DFT results

Formula, Space group, Method, Remark, Bulk modulus K [GPa], measured
SrB2C2, I4/mcm, GGA-PBEsol, -, 135, -
antiperovskite Fe3PtN, -, PET-OMat-S (machine-learned potential), -, 175, -
Cs2Ru4As3P, Amm2, SevenNet-0 (machine-learned potential), -, 39, -
calcium difluoride, P42/mnm, GAM, -, 65, CaF2 (Fm-3m): bulk modulus = 86.3 GPa (isothermal)
IrCu8, I4/mmm, PET-OMAD-S (machine-learned potential), -, 169, -
Fe12Si3Ge, Pm-3m, SevenNet-0 (machine-learned potential), -, 177, -
Ti3CN2, P4/nmm, MACE-MPA-0 (machine-learned potential), -, 264, -
Sc4CNO2, I4/mmm, GGA-PBEsol, -, 196, -
Nb3MoCo3, P6mm, GGA-PBEsol, -, 241, -
Hf3RuPd2, P4/mmm, GGA-PBEsol, -, 178, -
Zr2Pt2GeSi, R3m, PBE0, -, 167, -
CuAuIn4, I422, PET-MAD-S 1.6 (machine-learned potential), -, 61, -
Rb2Ga2As2O, C2/m, MACE-MPA-0+D3(BJ) (machine-learned potential), -, 33, -
Ti4Nb4Mo4Co3Cu, P-43m, MACE-MPA-0 (machine-learned potential), -, 189, -
Pd12TeSeS2, Imm2, r²SCAN, doubtful: it relaxed to a cell whose proportions differ from the given one's by over 8%, 110, -
ZrHf2Se3S3, Cm, SevenNet-0+D3(BJ) (machine-learned potential), -, 34, -
ZrTi2N3, P-62c, MACE-MPA-0 (machine-learned potential), -, 243, -
Zr3SiN, Cmcm, GGA-PBEsol, -, 174, -
Cs2KInBr4, I4/mmm, GGA-PBEsol, -, 15, -
BaGe7P12, R-3, SG4, -, 45, -
RbAlS2, Ama2, SevenNet-0+D3(BJ) (machine-learned potential), -, 12, -
Pt6Cu5Al, Cmmm, MACE-MPA-0 (machine-learned potential), -, 178, -
Cs2TeCl4Br2, I4/mmm, PET-OMat-S (machine-learned potential), -, 8, -
Au6Cu, I4/mmm, EAM (force field), "doubtful: the cells may differ in a second way, such as a distortion that only some of them made, so their differences needn't come from the stated change", 157, -